DFT results

According to r2SCAN, non-modulated tetragonal GaFeNi2 has an imaginary part of the dielectric constant due to interband transitions at 3 eV of 11 and an imaginary part of the dielectric constant due to interband transitions at 5 eV of 6.4.
According to r2SCAN, Sn3Cu4MgSr2 (P-4m2) has a Sr 4d contribution to N(EF) in states per eV per Sr atom of 0.58, a Cu 3d contribution to N(EF) in states per eV per Cu atom of 0.10, a Sn 5s contribution to N(EF) in states per eV per Sn atom of 0.034 and a Sn 5p contribution to N(EF) in states per eV per Sn atom of 0.53.
According to r2SCAN, MgZrPd2Ag2In2 (P-4m2) has a 450 nm reflectance of 44 %, a 550 nm reflectance of 47 %, a 633 nm reflectance of 55 % and a 650 nm reflectance of 56 %.
According to r2SCAN, Mg3CaSi3O10 (P-1) has an electron effective mass of 0.45 m₀.
According to r2SCAN, Ni9Mg2Y (R-3m) has a mean atoms-in-molecules (AIM) charge on Y of 1.71 e, a mean atoms-in-molecules (AIM) charge on Mg of 1.59 e and a mean atoms-in-molecules (AIM) charge on Ni of -0.54 e.
According to r2SCAN+rVV10, Cr2Te2ICl (Pmm2) has a Cr–Cl nearest-neighbor distance of 2.43 angstrom, a Cr–I nearest-neighbor distance of 2.70 angstrom and a Cr–Te nearest-neighbor distance of 2.71 angstrom.
At the r2SCAN level, Tl5Tb3 (Cmcm) shows a single-crystal elastic constant C44 of 19.2 GPa, a single-crystal elastic constant C55 of 22.6 GPa and a single-crystal elastic constant C66 of 32.7 GPa.
According to r2SCAN, ZnPd2Ti (Fm-3m) has a heat of formation of -0.6 eV per atom.